## In3 N8 V3 (P-6), (0001) biaxial strain, ε = -0.8%
PBE results
volume: 15 Å³/atom